First-principles data

r²SCAN run on BeSnP2 [Pna21] finished: net magnetic moment μ = 0.00 μ_B/atom
r2SCAN+rVV10 run on Li6Cd5SnSb4 [I-4] finished: net magnetic moment μ = 0.00 μ_B/atom
r²SCAN run on NaYMgF6 [P3] finished: net magnetic moment μ = 0.00 μ_B/atom
r²SCAN run on Co3Sn2Ge [P6/mmm] finished: net magnetic moment μ = 0.00 μ_B/atom
r2SCAN+rVV10 run on Ca2HfSnN4 [C2/m] finished: net magnetic moment μ = 0.00 μ_B/atom
r²SCAN run on ScPt3B [P4mm] finished: net magnetic moment μ = 0.00 μ_B/atom
r²SCAN run on KBaYWO6 [F-43m] finished: net magnetic moment μ = 0.00 μ_B/atom
r2SCAN+rVV10 run on Hg7Se2 [P-4m2] finished: net magnetic moment μ = 0.00 μ_B/atom
r2SCAN+rVV10 run on BaZnSnBi [I4/mmm] finished: net magnetic moment μ = 0.00 μ_B/atom
HSE06+D3 run on SrCu2SiTe4 [I-42m] finished: net magnetic moment μ = 0.00 μ_B/atom
r²SCAN run on La3MgH4 [P4/mmm] finished: net magnetic moment μ = 0.00 μ_B/atom
r²SCAN run on CaCuAl4As2 [R-3m] finished: net magnetic moment μ = 0.00 μ_B/atom
HSE06 run on MgBeMn2Ga4Mo3O16 [P63mc] finished: net magnetic moment μ = 0.00 μ_B/atom
r²SCAN run on Ni4Ge5Te3 [P-1] finished: net magnetic moment μ = 0.00 μ_B/atom
r²SCAN run on K3WN3 [C2/m] finished: net magnetic moment μ = 0.00 μ_B/atom
r2SCANh run on Hf2(CN2)F6 [Cmmm] finished: net magnetic moment μ = 0.00 μ_B/atom